Simulation summary

When (NH4)4KMgZn6In2F21 (space group P1) is calculated with r2SCAN, the crystallographic density Dx is 4.02 g/cm3, the signed distance to the hull of all other phases (positive above) is 15 meV per atom and the cohesive energy (E_coh) is 3.62 eV per atom.

When NaSc2S3 (sodium scandium sulfide) (space group P6_3/mmc) is calculated with r2SCAN, the crystallographic density Dx is 2.99 g/cm3, the signed distance to the hull of all other phases (positive above) is 15 meV per atom, the cohesive energy (E_coh) is 5.04 eV per atom and the DOS at EF is 0.28 per eV per atom.

We ran r2SCAN on Mg2Ta2Mo3Si2N10 (space group P3m1) and found that its crystallographic density Dx is 7.59 g/cm3, its signed distance to the hull of all other phases (positive above) is 44 meV per atom, its cohesive energy (E_coh) is 6.01 eV per atom and its DOS at EF is 0.13 per eV per atom.

When BaSrPd (space group Pnma) is calculated with r2SCAN, the crystallographic density Dx is 4.96 g/cm3, the cohesive energy (E_coh) is 3.05 eV per atom and the DOS at EF is 0.444 per eV per atom.

We ran r²SCAN+rVV10 on ZnSnP2 (space group Pna21) and found that its crystallographic density Dx is 4.57 g/cm3, its signed distance to the hull of all other phases (positive above) is 10 meV per atom and its cohesive energy (E_coh) is 3.31 eV per atom. Measurements on ZnSnP2 (chalcopyrite, I-42d) find a density of 4.527 g/cm³ (X-ray).

When In4GeTe3Se (space group Pa-3) is calculated with r²SCAN+rVV10, the crystallographic density Dx is 6.04 g/cm3, the signed distance to the hull of all other phases (positive above) is 24 meV per atom and the cohesive energy (E_coh) is 3.18 eV per atom.

We ran r²SCAN+rVV10 on CsAlTe2 (cesium aluminum telluride) (space group I-42d) and found that its crystallographic density Dx is 4.43 g/cm3, its signed distance to the hull of all other phases (positive above) is 53 meV per atom and its cohesive energy (E_coh) is 3.32 eV per atom.

When La3BiS6 (lanthanum bismuth sulfide) (space group P2_1/m) is calculated with r2SCAN, the crystallographic density Dx is 5.27 g/cm3, the signed distance to the hull of all other phases (positive above) is 51 meV per atom and the cohesive energy (E_coh) is 5.12 eV per atom.

We ran r2SCAN on Ga5V4O16(PO4)·H2O (space group P1) and found that its crystallographic density Dx is 2.80 g/cm3, its signed distance to the hull of all other phases (positive above) is 40 meV per atom and its cohesive energy (E_coh) is 5.22 eV per atom.

When TiTaVO6 (titanium tantalum vanadium oxide) (space group P4_2nm) is calculated with r²SCAN+U, the crystallographic density Dx is 6.38 g/cm3 and the signed distance to the hull of all other phases (positive above) is 4 meV per atom.

When Sr16Ca8Ti23TeO72 (space group P1) is calculated with r2SCAN, the crystallographic density Dx is 4.80 g/cm3, the signed distance to the hull of all other phases (positive above) is 30 meV per atom and the cohesive energy (E_coh) is 6.36 eV per atom.

We ran r2SCAN on RbNbO3 (space group P2/c) and found that its crystallographic density Dx is 4.32 g/cm3, its signed distance to the hull of all other phases (positive above) is -56 meV per atom and its cohesive energy (E_coh) is 5.87 eV per atom.